CaCoO3 (Fddd)
functional: a learned potential, on a structure that the potential relaxed and DFT didn't
volume by a learned potential, on a structure that it relaxed and DFT didn't: 11.95 Å³ per atom
formation energy by a learned potential, on a structure that it relaxed and DFT didn't: -1.920 eV per atom
energy above rivals by a learned potential, on a structure that it relaxed and DFT didn't: 137 meV per atom

KNaSiO3 (P31m)
functional: DFT-r2SCAN
density: 2.53 g/cm³
energy above competing phases: 110 meV/atom
cohesive energy: 4.95 eV/atom

K3Os2Ta2O13 (I4/mmm)
functional: DFT-r2SCAN
net moment: 0.00 μB per atom

ScNiB4 (Cmmm)
functional: DFT-r2SCAN
shear modulus: 156 GPa
Young's modulus: 379 GPa

CsFeF3 (C2/m)
functional: r2SCAN+rVV10
largest atomic moment: 3.44 μB
magnetisation: 0.29 T
lead of parallel spins over the best other order: -22 meV per magnetic atom
observed: CsFeF3 (6H, P63/mmc): saturation moment per atom = 0.262 μB

K3Si2F11 (Cmme)
functional: r2SCAN+rVV10
net moment: 0.00 μB per atom

Zr4Ir7Ge6 (Im-3m)
functional: DFT-PBE
theoretical band gap: 0.00 eV

Tl2FeVS4 (P4_222)
functional: DFT-HSE06
theoretical band gap: 1.64 eV